HSE06 hybrid DFT gives the Au(Al) defect in sapphire (Al2O3) (charge -1, spin 1/2, about C1 symmetry, nucleus: O with 3 Al at 1.80 to 1.94 Å and 1 Au at 2.05 Å, 2.05 Å from the atom with the most spin) an isotropic ¹⁷O hyperfine coupling a of -48.0 MHz, an axial ¹⁷O hyperfine coupling b (A∥ = a + 2b) of -20.8 MHz, a net spin on the atom (in its Voronoi cell) of 0.114 electrons, a net s spin on the atom (in its PAW sphere) of 0.006 electrons and a net p spin on the atom (in its PAW sphere) of 0.098 electrons.
r2SCAN on HSE06 geometries gives Ca on Hf's site next to Nb on Hf's site in monoclinic HfO2 in P21/c (charge -2, spin 1/2, about C1 symmetry, nucleus: O with 1 Hf at 1.98 Å, 1 Nb at 1.99 Å and 1 Ca at 2.33 Å, 1.99 Å from the atom with the most spin) (remark: in a test radical the isotropic part was over 25% off the all-electron value) an isotropic ¹⁷O hyperfine coupling a of -0.51 MHz and an axial ¹⁷O hyperfine coupling b (A∥ = a + 2b) of -4.86 MHz.
PBEsol on HSE06 geometries predicts that the Y(Hf) defect in Hf1 O4 Zr1 in Pc, No. 7 (polar orthorhombic phase, Hf and Zr in alternate (001) planes, charge 0, spin 1/2, about C1 symmetry, nucleus: O with 2 Hf at 2.06 to 2.12 Å and 1 Zr at 2.18 Å, 2.7 Å from the atom with the most spin) (remark: a lower, rearranged state exists; the defect's images may have set the spin's place) has an isotropic ¹⁷O hyperfine coupling a of -4.79 MHz, an axial ¹⁷O hyperfine coupling b (A∥ = a + 2b) of -11.8 MHz, a quadrupole coupling eQVzz/h of ¹⁷O of 0.77 MHz and a net spin on the atom (in its Voronoi cell) of 0.075 electrons.
DD-PBE0 on HSE06 geometries predicts that the C(O)–Y(Zr) complex in monoclinic ZrO2 (charge 0, spin 1/2, on the O site with 3 Zr at a mean 2.09 Å, about C1 symmetry, nucleus: O with 3 Zr at 2.04 to 2.15 Å, 2.74 Å from the atom with the most spin) has an isotropic ¹⁷O hyperfine coupling a of -7.68 MHz, an axial ¹⁷O hyperfine coupling b (A∥ = a + 2b) of -3.94 MHz and a net spin on the atom (in its Voronoi cell) of 0.031 electrons.
HSE06 hybrid DFT predicts that the In(Ga)–S(O) complex in beta-Ga2O3 (charge +1, spin 1/2, on the O site with 3 Ga at a mean 1.91 Å and the Ga site with 6 O at a mean 2.00 Å, about C1 symmetry, nucleus: O with 3 Ga at 1.88 to 2.06 Å and 1 In at 2.18 Å, 3.05 Å from the atom with the most spin) (remark: this charge is never the stable one) has an isotropic ¹⁷O hyperfine coupling a of -11.5 MHz, an axial ¹⁷O hyperfine coupling b (A∥ = a + 2b) of -4.34 MHz, a quadrupole coupling eQVzz/h of ¹⁷O of -2.15 MHz, a field-gradient asymmetry η of 0.30, a net spin on the atom (in its Voronoi cell) of 0.025 electrons and a net s spin on the atom (in its PAW sphere) of 0.001 electrons.